First-principles data

amorphous InGaZnO4, O atom (bonded to 2 In, 1 Ga and 1 Zn; 3.53 Å from the defect) at an O vacancy (charge 0; the missing O was bonded to 1 In and 3 Ga; nearest metals Ga at 1.8 Å, Ga at 2.3 Å, Ga at 2.3 Å, In at 2.4 Å and Ga at 3.6 Å) by LAK on r²SCAN geometries (remark: such values missed their lab check; a learned potential made the glass; it may ionize in a larger cell) → ¹⁷O quadrupolar coupling constant C_Q -2.79 MHz
amorphous InZnO_x (In/Zn = 2/1), O atom (bonded to 3 In; 3.88 Å from the defect) at an O vacancy holding one H (charge -1; as H on metal; the missing O was bonded to 3 In; nearest metals In at 2.0 Å, In at 2.0 Å, In at 2.2 Å, In at 3.3 Å and In at 3.8 Å) by HSE06 on r²SCAN geometries (remark: such values missed their lab check; a learned potential made the glass; the structure isn't a minimum in HSE06; it may ionize in a larger cell; metals trap two of the electrons, and in HSE06 such forms are almost never as stable as charge +1; includes a lasting rearrangement of the glass) → ¹⁷O quadrupolar coupling constant C_Q 4.30 MHz
amorphous In-Ga-Zn oxide (In:Ga:Zn = 5:1:6), O atom (bonded to 1 In and 3 Zn at 1.98 to 2.21 Å), defect-free, quenched sample 1 by LAK on r²SCAN geometries (remark: such values missed their lab check; a learned potential made the glass) → ¹⁷O quadrupolar coupling constant C_Q 3.18 MHz
amorphous phase of In-Ga-Zn-O with 1:3:6 cation stoichiometry, O atom (bonded to 1 In and 2 Ga; 3.48 Å from the defect) at an O vacancy (charge 0; the missing O was bonded to 2 In, 1 Ga and 1 Zn; nearest metals Zn at 1.8 Å, In at 1.8 Å, Ga at 2.3 Å, In at 2.6 Å and Zn at 3.3 Å) by LAK on r²SCAN geometries (remark: such values missed their lab check; a learned potential made the glass; it may ionize in a larger cell) → ¹⁷O quadrupolar coupling constant C_Q 4.05 MHz
amorphous In-Ga-Zn oxide (In:Ga:Zn = 3:1:1), O atom (bonded to 3 In; to 4 In without the defect; 3.29 Å from the defect) at an O vacancy holding two H (charge 0; as two H on metals; the missing O was bonded to 3 In and 1 Ga; nearest metals Ga at 1.8 Å, In at 2.3 Å, In at 2.7 Å, In at 2.7 Å and In at 3.4 Å) by HSE06 on r²SCAN geometries (remark: such values missed their lab check; a learned potential made the glass; the sign means little, as η is near 1) → ¹⁷O quadrupolar coupling constant C_Q 5.04 MHz
amorphous phase of In-Ga-Zn-O with 1:3:2 cation stoichiometry, O atom (bonded to 1 In, 2 Ga and 1 Zn; to 1 In, 1 Ga and 1 Zn without the defect; 2.57 Å from the defect) at interstitial H (charge -1; as H on metal; nearest metals Zn at 1.7 Å, In at 1.8 Å, Ga at 2.8 Å, In at 3.2 Å and Zn at 3.2 Å) by r2SCAN (remark: such values missed their lab check; a learned potential made the glass; the structure isn't a minimum in HSE06; usually not the lowest form at this charge) → ¹⁷O quadrupolar coupling constant C_Q -2.79 MHz, η_Q 0.66
non-crystalline Ga2O3, O atom (bonded to 4 Ga; 3.74 Å from the defect) at an O vacancy holding two H (charge +2; as one H on metal and a hydroxyl; the missing O was bonded to 3 Ga; nearest metals Ga at 1.8 Å, Ga at 1.8 Å, Ga at 2.6 Å, Ga at 3.1 Å and Ga at 3.5 Å) by LAK on r²SCAN geometries (remark: such values missed their lab check; a learned potential made the glass; the sign means little, as η is near 1) → ¹⁷O quadrupolar coupling constant C_Q 2.70 MHz
amorphous phase of In-Ga-Zn-O with 3:1:2 cation stoichiometry, O atom (bonded to 2 In, 1 Ga and 1 Zn at 1.88 to 2.25 Å), melt-quench model no. 7, without defects by r2SCAN (remark: such values missed their lab check; a learned potential made the glass) → ¹⁷O quadrupolar coupling constant C_Q 1.53 MHz, η_Q 0.34
amorphous In-Ga-Zn oxide (In:Ga:Zn = 5:1:3), O atom (bonded to 2 In, 1 Ga and 1 Zn; 2.80 Å from the defect) at an O vacancy (charge 0; the missing O was bonded to 2 In and 1 Zn; nearest metals In at 1.4 Å, In at 2.1 Å, Zn at 2.2 Å, In at 3.2 Å and Zn at 3.3 Å) by LAK on r²SCAN geometries (remark: such values missed their lab check; a learned potential made the glass) → ¹⁷O quadrupolar coupling constant C_Q -1.72 MHz
amorphous In-Zn oxide (In:Zn = 1:3), O atom (bonded to 2 In and 2 Zn; 3.69 Å from the defect) at interstitial H (charge +1; as a hydroxyl; nearest metals Zn at 2.4 Å, Zn at 2.4 Å, Zn at 2.5 Å, Zn at 2.9 Å and Zn at 2.9 Å) by r2SCAN (remark: such values missed their lab check; a learned potential made the glass) → ¹⁷O quadrupolar coupling constant C_Q 2.58 MHz, η_Q 0.34
amorphous InGaO_x (In/Ga = 3/1), O atom (bonded to 3 In at 2.09 to 2.15 Å), melt-quench model no. 1, without defects by r²SCAN with semicore states (remark: such values missed their lab check; a learned potential made the glass) → ¹⁷O quadrupolar coupling constant C_Q 5.32 MHz
amorphous GaZnO_x (Ga/Zn = 1/1), O atom (bonded to 1 Ga and 2 Zn; 2.41 Å from the defect) at interstitial H (charge -1; as a hydroxyl; nearest metals Zn at 2.3 Å, Ga at 2.3 Å, Ga at 2.5 Å, Ga at 3.2 Å and Zn at 3.3 Å) by r2SCAN (remark: such values missed their lab check; a learned potential made the glass; it may ionize in a larger cell; metals trap two of the electrons, and in HSE06 such forms are almost never as stable as charge +1; includes a lasting rearrangement of the glass) → ¹⁷O quadrupolar coupling constant C_Q 5.99 MHz, η_Q 0.08
amorphous phase of In-Ga-Zn-O with 4:1:1 cation stoichiometry, O atom (bonded to 3 In at 2.07 to 2.13 Å), melt-quench model no. 2, without defects by r²SCAN with semicore states (remark: such values missed their lab check; a learned potential made the glass) → ¹⁷O quadrupolar coupling constant C_Q 3.96 MHz